Calculated properties

## a-ZrO2/a-SiO2 interface with a nearby oxygen vacancy, at a depth of 5.7 Å in amorphous ZrO2 from interface 2, 3-fold coordinated by Zr
HSE06 hybrid DFT results
remark: one site in one model; the glass itself may hold the carrier; this method missed its lab check
transition level above valence band of amorphous SiO2 (-1/-2): 5.33 eV
transition level below conduction band of amorphous SiO2 (-1/-2): 2.14 eV

## vacancy on the Ga site near the interface of SiO2 on both polar surfaces of Al0.25Ga0.75N, 5.8 Å deep in Al0.25Ga0.75N, measured from interface 1 (metal-polar (0001) face of Al0.25Ga0.75N against SiO2), 4 N neighbours
HSE06 hybrid DFT results
remark: one site in one model; the defect moves or rebonds away from this site; not converged with the cell's size; an unsure charge correction; this method missed its lab check
transition level above valence band of amorphous SiO2 (+3/+2): 1.75 eV
transition level below conduction band of amorphous SiO2 (+3/+2): 5.72 eV

## O vacancy near the amorphous SiO2/β-Ga2O3(010) interface, site 0.9 Å inside β-Ga2O3, measured from interface 1, coordinated by 3 Ga
HSE06 hybrid DFT results
remark: one site in one model; a metastable level; this method missed its lab check
transition level above valence band of amorphous SiO2 (+1/0): 3.13 eV
transition level below conduction band of amorphous SiO2 (+1/0): 4.34 eV

## interstitial O at the interfaces of SiO2 with both polar surfaces of 4H-SiC, 0.4 Å into the amorphous SiO2 from interface 2, the C face, (000-1), of 4H-SiC against SiO2, bonded to 1 C + 1 Si at charge +1, bonded to 3 Si at charge -2
HSE06 hybrid DFT results
remark: one site in one model; one charge is only metastable; this method missed its lab check
transition level above valence band of amorphous SiO2 (0/-1): 6.08 eV
transition level below conduction band of amorphous SiO2 (0/-1): 1.39 eV
transition level above valence band of 4H-SiC (0/-2): 3.24 eV
transition level below conduction band of 4H-SiC (0/-2): -0.11 eV
transition level above valence band of amorphous SiO2 (0/-2): 5.57 eV
transition level below conduction band of amorphous SiO2 (0/-2): 1.90 eV